Formula & Symmetry & System & Method & Result \\
\hline
Ti4SiCN2 & Pmm2 & on the lattice of Mo4SiCN2 & HISS & near-Fermi-level density of states (DOS, window half-width ≈ 0.2 eV) 0.344 states/eV per atom \\
Pd7Ni & Fm-3m & - & r2SCAN meta-GGA & near-Fermi-level density of states (DOS, window half-width ≈ 0.2 eV) 1.287 states/eV per atom; spin polarization near E_F -69.93 %; maximum local spin moment 1.155 μB \\
AgCu2Al & I-4m2 & - & DFT (PBEsol) & near-Fermi-level density of states (DOS, window half-width ≈ 0.2 eV) 0.310 states/eV per atom; avg. Fermi velocity v_F 9.778 10⁵ m/s; modulus of rigidity (Hill average) 31.33 GPa; E_Hill 87.46 GPa; c11 154.3 GPa; c12 149.4 GPa \\
VCrB2 & Amm2 & at 2.5 GPa & DFT-LDA & near-Fermi-level density of states (DOS, window half-width ≈ 0.2 eV) 0.555 states/eV per atom; avg. Fermi velocity v_F 3.494 10⁵ m/s \\